DFT results

Within r2SCAN, the Cd-Y-Ag compound Cd3Y4Ag (space group P4/mmm, No. 123) is found to have a near-Fermi-level density of states (DOS, window half-width ≈ 0.4 eV) of 0.766 states/eV per atom. Within r2SCAN, a Cd(Pd) center (site 2 of 3) in Sr-Pd compound SrPd12 (space group Immm, No. 71) (1 of 24 replaced) is found to have a near-Fermi-level density of states (DOS, window half-width ≈ 0.4 eV) of 1.165 states/eV per atom. Within optPBE-vdW, a Nb(Zr) center in lanthanum zirconium silicide (LaZrSi) (space group P4/nmm, No. 129) (1 of 8 replaced) is found to have a near-Fermi-level density of states (DOS, window half-width ≈ 0.4 eV) of 1.174 states/eV per atom. Within HSE06, titanium niobium tungsten carbide (TiNb4WC4) (space group P-1, No. 2) is found to have a near-Fermi-level density of states (DOS, window half-width ≈ 0.4 eV) of 0.315 states/eV per atom.